First-principles data

According to harmonic transition-state theory on RPBE//rev-vdW-DF2, Al(CH<sub>3</sub>)I<sub>2</sub>* → Al(CH<sub>3</sub>)I* + I* on Mo(110) (remark: an adsorbate has partly split; a pose with a barely broken bond is lower; the path may not begin at the reactant's pose) has a log10 of the reverse rate constant in s⁻¹ at 300 °C, per site at unit coverages of -13.5.

At the harmonic transition-state theory on RPBE//rev-vdW-DF2 level, the reaction CuI* + Al* → AlI* + Cu* on Cu(111) (remark: close to its periodic image, so may depend on the cell's size) shows a log10 of the reverse rate constant in s⁻¹ at 300 °C, per site at unit coverages of 7.5.

According to harmonic transition-state theory on RPBE//rev-vdW-DF2, N<sub>2</sub>O* → N<sub>2</sub>* + O* on Ir(111) has a log10 of the reverse rate constant in s⁻¹ at 300 °C, per site at unit coverages of -7.9 and a reactive sticking coefficient at 300 °C (log10) of -5.7.

At the harmonic transition-state theory on optB88-vdW//rev-vdW-DF2 level, the elementary step CHOH* + * → COH* + H* on tetragonal WSi<sub>2</sub>(112) with Si termination (remark: the same calculation in rev-vdW-DF2 missed its lab check on barriers) shows a log10 of the reverse rate constant in s⁻¹ at 300 °C, per site at unit coverages of 3.1.

At the harmonic transition-state theory on optB88-vdW//rev-vdW-DF2 level, scission of surface-bound Hf(NH<sub>2</sub>)Cl<sub>2</sub> into surface-bound HfCl<sub>2</sub> and NH<sub>2</sub> on the Hf/N termination of HfN(100) (remark: the same calculation in rev-vdW-DF2 missed its lab check on barriers; the program warned about an electronic state) shows a log10 of the reverse rate constant in s⁻¹ at 300 °C, per site at unit coverages of 9.0.

At the harmonic transition-state theory on rev-vdW-DF2 level, the CH<sub>3</sub>C* → CH<sub>3</sub>* + C* step on silicon-terminated C54-TiSi<sub>2</sub>(111) (remark: this method missed its lab check on barriers; the surface itself rearranges) shows a log10 of the reverse rate constant in s⁻¹ at 300 °C, per site at unit coverages of 1.5.

At the harmonic transition-state theory on optB88-vdW//rev-vdW-DF2 level, the Co(CH<sub>2</sub>CHCH)(CO)<sub>3</sub>* fragmentation step giving Co(CO)<sub>3</sub>* + CH<sub>2</sub>CHCH* on an Co(0001) slab (remark: the same calculation in rev-vdW-DF2 missed its lab check on barriers; a ligand is bound by another atom than usual; the saddle is mainly another motion than the bond's breaking) shows a log10 of the reverse rate constant in s⁻¹ at 300 °C, per site at unit coverages of 9.7.

According to harmonic transition-state theory on RPBE//rev-vdW-DF2, the reaction Ru(cyclo[C(CHCH3)CHCHCHCH])* → Ru* + cyclo[C(CHCH3)CHCHCHCH]* on Al-terminated RuAl(100) precovered with 7.4 Al per nm² (A = 1.07 nm²) (remark: an adsorbed state may be short-lived; a lower path, on which other bonds change too, may exist; only an estimate, as no saddle converged) has a log10 of the reverse rate constant in s⁻¹ at 300 °C, per site at unit coverages of 7.7.

At the harmonic transition-state theory on r²SCAN+rVV10//rev-vdW-DF2 level, the reaction Hf(N(CH3)2)2* + H* → Hf(N(CH3)2)* + HN(CH3)2* on Si-terminated HfSi(210) (axes b < c < a) (remark: the same calculation in rev-vdW-DF2 missed its lab check on barriers; no saddle was found on the path) shows a log10 of the reverse rate constant in s⁻¹ at 300 °C, per site at unit coverages of 8.0.

At the harmonic transition-state theory on r²SCAN+rVV10//rev-vdW-DF2 level, the fragmentation of surface-bound SiIN(C(CH<sub>3</sub>)(NCH<sub>3</sub>))(CH<sub>3</sub>) into SiI and N,N'-dimethylacetamidinate (Me-amd) adsorbates on IrSi(011) with silicon termination (lattice constants b < a < c) (Me-amd: N,N'-dimethylacetamidinate) (remark: the same calculation in rev-vdW-DF2 missed its lab check on barriers; an adsorbate has partly split) shows a log10 of the reverse rate constant in s⁻¹ at 300 °C, per site at unit coverages of 9.1.

According to harmonic transition-state theory on rev-vdW-DF2, the surface reaction W(CO)<sub>6</sub>(ads) + O(ads) → W(CO)<sub>5</sub>(ads) + CO<sub>2</sub>(ads) on W(110) (remark: this method missed its lab check on barriers; DFT didn't follow the whole path) has a log10 of the reverse rate constant in s⁻¹ at 300 °C, per site at unit coverages of -23.5.

At the harmonic transition-state theory on RPBE//rev-vdW-DF2 level, the decomposition of surface-bound H<sub>2</sub> to 2 surface-bound hydrogen atoms on Ru(0001) already carrying 13.8 H per nm² (A = 1.02 nm²) shows a log10 of the reverse rate constant in s⁻¹ at 300 °C, per site at unit coverages of 7.3 and a log10 of the reactive sticking coefficient at 300 °C, neglecting site blocking by the layer of -2.1.

According to harmonic transition-state theory on optB88-vdW//rev-vdW-DF2, the reaction Al(CH3CH(CH2)CH3)2(CH2CHCH2)* → Al(CH3CH(CH2)CH3)2* + CH2CHCH2* on Al/Rh-terminated RhAl(110) (remark: the same calculation in rev-vdW-DF2 missed its lab check on barriers; the barrier may be far too high, as the path may not begin at the reactant's lowest pose; the path may not begin at the reactant's pose; no saddle was found on the path) has a log10 of the reverse rate constant in s⁻¹ at 300 °C, per site at unit coverages of 4.5 and a reactive sticking coefficient at 300 °C (log10) of 0.0.

At the harmonic transition-state theory on rev-vdW-DF2 level, the reaction SiH3Cl* → SiH2Cl* + H* on Si-terminated tetragonal MoSi2(112) precovered with 14.5 F per nm² (1.24 nm² cell) (remark: this method missed its lab check on clean surfaces' barriers; the surface itself rearranges; the layer rearranges into a higher form than its reference, and a lower one may exist; the layer has a lower arrangement that the search missed; may include a further rebuilding of the surface) shows a log10 of the reverse rate constant in s⁻¹ at 300 °C, per site at unit coverages of 1.5.

According to harmonic transition-state theory on RPBE//rev-vdW-DF2, the reaction Co(tmeda)Cl2* + H* → Co(tmeda)Cl* + HCl* on Al/Co-terminated CoAl(110) (tmeda: tetramethylethylenediamine) (remark: only an estimate, as no saddle converged) has a log10 of the reverse rate constant in s⁻¹ at 300 °C, per site at unit coverages of 7.1.

At the harmonic transition-state theory on RPBE//rev-vdW-DF2 level, the elementary step TiHBr<sub>3</sub>* + * → TiBr<sub>3</sub>* + H* on Al<sub>3</sub>Ti(110) with Al termination (remark: the program warned about an electronic state) shows a log10 of the reverse rate constant in s⁻¹ at 300 °C, per site at unit coverages of 10.5.

According to harmonic transition-state theory on RPBE//rev-vdW-DF2, the reaction Al(CH3CH(CH2)CH3)3* → Al(CH3CH(CH2)CH3)2* + CH3CH(CH2)CH3* on Al-terminated γ-TiAl(110) has a log10 of the reverse rate constant in s⁻¹ at 300 °C, per site at unit coverages of 5.9 and a reactive sticking coefficient at 300 °C (log10) of -12.2.

At the harmonic transition-state theory on r²SCAN+rVV10//rev-vdW-DF2 level, the reaction MoCp(NH)* + H* → Mo(NH)* + CpH* on Mo/N-terminated β-Mo2N(001) (remark: the same calculation in rev-vdW-DF2 missed its lab check on barriers; the program warned about an electronic state; the saddle is only one stage's, and another may be higher; the barrier may be too low, as DFT didn't follow the whole path; DFT didn't follow the whole path; the saddle is mainly another motion than the bond's breaking) shows a log10 of the reverse rate constant in s⁻¹ at 300 °C, per site at unit coverages of 2.3.

At the harmonic transition-state theory on RPBE//rev-vdW-DF2 level, Al(CH<sub>3</sub>)<sub>3</sub>Cl(a) + Rh(PF<sub>3</sub>)<sub>2</sub>(a) → Rh(CH<sub>3</sub>)(PF<sub>3</sub>)<sub>2</sub>(a) + Al(CH<sub>3</sub>)<sub>2</sub>Cl(a) on a Rh(111) surface (remark: a lower path, on which other bonds change too, may exist; only an estimate, as no saddle converged) shows a log10 of the reverse rate constant in s⁻¹ at 300 °C, per site at unit coverages of -2.6.

At the harmonic transition-state theory on rev-vdW-DF2 level, the surface reaction Al(CH<sub>3</sub>)<sub>3</sub>I_ads → Al(CH<sub>3</sub>)<sub>3</sub>_ads + I_ads on Al<sub>3</sub>Sc(111), Al/Sc termination (remark: this method missed its lab check on barriers) shows a log10 of the reverse rate constant in s⁻¹ at 300 °C, per site at unit coverages of 8.5.

At the harmonic transition-state theory on optB88-vdW//rev-vdW-DF2 level, the reaction TaCp(CO)* → Ta(Cp)* + CO* on Si-terminated TaSi2(10-12) (remark: the same calculation in rev-vdW-DF2 missed its lab check on barriers) shows a log10 of the reverse rate constant in s⁻¹ at 300 °C, per site at unit coverages of 6.9.

At the harmonic transition-state theory on r²SCAN+rVV10//rev-vdW-DF2 level, the elementary step CHNH<sub>2</sub>* + * → NH<sub>2</sub>* + CH* on Si-terminated NbSi<sub>2</sub>(10-12) (remark: the same calculation in rev-vdW-DF2 missed its lab check on barriers) shows a log10 of the reverse rate constant in s⁻¹ at 300 °C, per site at unit coverages of -8.3.

According to harmonic transition-state theory on RPBE//rev-vdW-DF2, the surface reaction SiH<sub>3</sub>Cl_ads → SiH<sub>3</sub>_ads + Cl_ads on CoSi<sub>2</sub>(110), Co/Si termination (remark: it probably has a faster way to split) has a log10 of the reverse rate constant in s⁻¹ at 300 °C, per site at unit coverages of 1.8 and a reactive sticking coefficient at 300 °C (log10) of -10.0.

According to harmonic transition-state theory on RPBE//rev-vdW-DF2, the scission of surface-bound PO into adsorbed O and P on the Si-terminated (011) plane of PtSi (Miller indices referred to axes with b < a < c) (remark: the surface itself rearranges) has a log10 of the reverse rate constant in s⁻¹ at 300 °C, per site at unit coverages of 10.2.

According to harmonic transition-state theory on RPBE//rev-vdW-DF2, the surface reaction cyclo[CH<sub>2</sub>CH<sub>2</sub>CH<sub>2</sub>CH<sub>2</sub>CH<sub>2</sub>](ads) → cyclo[CH<sub>2</sub>CH<sub>2</sub>CH<sub>2</sub>CH<sub>2</sub>CH](ads) + H(ads) on CoSi(100) with mixed Co/Si termination has a log10 of the reverse rate constant in s⁻¹ at 300 °C, per site at unit coverages of 9.8 and a reactive sticking coefficient at 300 °C (log10) of -12.7.

At the harmonic transition-state theory on rev-vdW-DF2 level, the elementary step SiBr<sub>3</sub>CH<sub>3</sub>* + * → SiBr<sub>2</sub>CH<sub>3</sub>* + Br* on Mo<sub>3</sub>Si(110) with Si termination (remark: this method missed its lab check on barriers; DFT didn't follow the whole path) shows a log10 of the reverse rate constant in s⁻¹ at 300 °C, per site at unit coverages of -1.1 and a reactive sticking coefficient at 300 °C (log10) of -0.8.

According to harmonic transition-state theory on rev-vdW-DF2, the step in which adsorbed Ta(CH<sub>3</sub>)<sub>3</sub>Cl<sub>2</sub> and adsorbed AlI<sub>3</sub> react to give adsorbed Ta(CH<sub>3</sub>)<sub>3</sub>Cl and adsorbed AlClI<sub>3</sub> on Al-terminated Al<sub>3</sub>Ta(110) (remark: this method missed its lab check on barriers; a bond is so stretched that an adsorbate may be little more than its pieces; no saddle was found on the path; further bonds break past the saddle) has a log10 of the reverse rate constant in s⁻¹ at 300 °C, per site at unit coverages of 1.2.

According to harmonic transition-state theory on r²SCAN+rVV10//rev-vdW-DF2, the reaction Si2H6* + Cl* → SiH3SiH2* + HCl* on Si-terminated ZrSi2(021) (axes c < a < b) (remark: the same calculation in rev-vdW-DF2 missed its lab check on barriers) has a log10 of the reverse rate constant in s⁻¹ at 300 °C, per site at unit coverages of 5.6.

According to harmonic transition-state theory on optB88-vdW//rev-vdW-DF2, SiH<sub>3</sub>OC(CH<sub>3</sub>)(CHC(CH<sub>3</sub>)(O))* → SiH<sub>2</sub>OC(CH<sub>3</sub>)(CHC(CH<sub>3</sub>)(O))* + H* on Pt(111) (remark: the same calculation in rev-vdW-DF2 missed its lab check on barriers; it probably has a faster way to split; the saddle is mainly another motion than the bond's breaking) has a log10 of the reverse rate constant in s⁻¹ at 300 °C, per site at unit coverages of -2.0 and a reactive sticking coefficient at 300 °C (log10) of 0.0.

According to harmonic transition-state theory on rev-vdW-DF2, the surface reaction CH<sub>3</sub>CNCH<sub>2</sub>_ads → CH<sub>2</sub>CNCH<sub>2</sub>_ads + H_ads on NiSi(111), Ni/Si termination (remark: this method missed its lab check on barriers; the surface itself rearranges) has a log10 of the reverse rate constant in s⁻¹ at 300 °C, per site at unit coverages of 3.2.

At the harmonic transition-state theory on rev-vdW-DF2 level, the reaction NH3* + F* → NH2* + HF* on Si-terminated NiSi2(111) (remark: this method missed its lab check on barriers; a lower minimum than the products' lies just after the saddle; no saddle was found on the path) shows a log10 of the reverse rate constant in s⁻¹ at 300 °C, per site at unit coverages of 13.1.